With DFT-PBEsol, we obtain for the (110) surface of AgCu5 [Amm2] (4.4 Å film) a workfunction of 4.39 eV.
With DFT-PBEsol, we obtain for the (001) surface of Au3In2Bi2 [C2/m, #12] (film thickness 5.7 Å) a workfunction of 4.02 eV.
With SevenNet-0 (machine-learned potential), we obtain for neutral antisite Sc on the Mg sublattice (Sc_Mg) in MgScNi4 [F-43m, #216] (supercell size: 24 atoms, reference: pure elements) a formation energy E_f of -0.76 eV.
Calculations on the (100) surface of Fr2PoCl4Br2 [I4/mmm, #139] (film thickness 7.7 Å) with DFT (r2SCAN) yield a VBM depth below vacuum of 7.10 eV.
With DD-r²SCANH, we obtain for neutral antisite In on the P sublattice (In_P) (site 1 of 4) in In2GaP3 [Pmm2, #25] (24 atoms/cell) (remark: doubtful: the moment doesn't fit the electron count, so bands are partly filled on this k-mesh) a cell spin magnetic moment of 1.5 μB and a largest local spin magnetic moment μ_spin of 0.234 μB.
Calculations on a Cd atom occupying a Sr lattice site (Cd_Sr) in tetragonal strontium hafnium oxide (1 in every 8 substituted) with DFT-PBEsol (remark: doubtful: the cell's symmetry or starting geometry may have kept it from a lower structure) yield a substitution energy of 4.85 eV.
Calculations on a nanosheet of ZrSnSe4 [P2_1/m, #11] (N = 2 layers) with r²SCAN+rVV10 yield a VBM depth below vacuum of 6.21 eV.
Calculations on a Pb atom occupying a Li lattice site (Pb_Li) in Li4Ca2MgSi2N6 [C2/m, #12] (1 in every 12 substituted) with DFT-PBEsol yield a calculated HOMO-LUMO energy gap ΔEHL of 0.166 eV.
Calculations on a Si atom occupying a Sb lattice site (Si_Sb) (next to 4 In) in In3Ga3As4Sb2 [Pmm2, #25] (1 in every 4 substituted) with hybrid DFT (HSE06) yield a calculated HOMO-LUMO energy gap ΔEHL of 0.000 eV.
Calculations on a (110)-oriented film of SrLaAgIn (thickness ~8 Å, Zn replacing the outermost In atoms) with DFT (r2SCAN) yield a workfunction of 2.80 eV.
With rev-vdW-DF2, we obtain for a nanosheet of TiSn3S8 [P2/m, #10] (1 layer thick) a heat of formation of -0.64 eV atom⁻¹.
With r²SCAN+D4, we obtain for the (001) surface of Au5Ag6Zn [Immm, #71] (film thickness 18.1 Å) (remark: doubtful: it includes the strain energy of another functional's geometry) a surface formation energy of 1.26 J/m2.